According to r2SCAN+rVV10, triclinic CaBi(PO4)Cl2 [#2] has a first-stage gravimetric O2 release capacity of 1.9 %. At the r2SCAN+U level, tetragonal CoAsO4 [#109] shows a first-stage gravimetric O2 release capacity of 2.7 %. According to DFT (r2SCAN), LaCuO3 [Pm-3m] has a first-stage gravimetric O2 release capacity of 2.1 %. According to DFT (r2SCAN), cubic CsBaLaIrO6 [#216] has a first-stage gravimetric O2 release capacity of 1.1 %. At the DFT (r2SCAN) level, cubic LiBaLaIrO6 [#216] shows a first-stage gravimetric O2 release capacity of 0.9 %. According to r2SCAN+U, monoclinic Co2As2O7 [#5] has a first-stage gravimetric O2 release capacity of 2.8 %. At the r2SCAN+U level, rhombohedral Co3(AsO4)2 [#166] shows a first-stage gravimetric O2 release capacity of 4.7 %. At the DFT (r2SCAN) level, double perovskite Sr2FeWO6 (species: O2, start: crystal) shows a first-stage gravimetric O2 release capacity of 1.6 %.